First-principles data

* tetragonal In₃Ru (P4₂/mnm, tetragonal), under biaxial strain of +2% in the (110) plane: r2SCAN energy relative to the unstrained cell 9.542 meV/atom, mean in-plane stress, positive in tension 3.300 GPa
* Mg2STe (R3m), +3% biaxial strain in the (0001) plane: LAK energy relative to the unstrained cell 13.47 meV/atom, mean in-plane stress, positive in tension 2.436 GPa
* monoclinic Ga₂Na₂OSe₃ (C2, monoclinic), uniaxially strained by +0.5% along [010]: PBEsol energy relative to the unstrained cell 0.069 meV/atom, uniaxial stress, positive in tension 0.202 GPa
* zincblende Si₀.₅Ge₀.₅, +1% [110] uniaxial strain, lateral dimensions fixed: MS0 energy relative to the unstrained cell 1.035 meV/atom, uniaxial stress, positive in tension 1.736 GPa